Simulation summary

Ga4Al2P3As3 (P3m1), -1% uniaxial strain along [11-20]
functional: r2SCAN+D3(BJ)
m_h* (harmonic average over directions): 0.268 m_0

Al2ScYN4 (R-3m)
functional: WC
remark: doubtful: it includes the strain energy of another functional's geometry
E_form: -1.49 eV/atom

In4TeSeS2, two-dimensional (2D) nanosheet, -1% uniaxial strain in its plane, at right angles to a shortest lattice vector
functional: r2SCAN meta-GGA
m_e*: 0.23 m_0

SnSi3 (Fmm2), +3% uniaxial strain along [001], other dimensions held
functional: DFT (PBE)
calculated E_gap: 0.00 eV

tungsten disulfide (P63/mmc), +1% biaxial strain in the (0001) plane
functional: PBE+D3(BJ)
lowest optical phonon frequency at Γ (imaginary shown as negative): 29.58 cm⁻¹
average high-frequency dielectric constant: 11.72
experiment: unstrained WS2 (3R, R3m): electronic permittivity = 6.8 (along c, 77 K, derived from reflectance at 0.83 um, liquid-nitrogen temperature)

rock-salt AgF (Fm-3m), +2.25% biaxial strain in the (001) plane
functional: WC
remark: doubtful
N(E) within ~0.2 eV of E_F: 0.181 states/eV per atom

LiCuH2 (R-3m), started as C2/m
functional: optB88-vdW
remark: doubtful: it includes the strain energy of another functional's geometry
E_form: -0.17 eV/atom

cubic Laves phase V2Hf
functional: SCAN
calculated E_gap: 0.00 eV
experiment: band gap = 0 eV (C15 Laves (MgCu2 type), a metal, no gap)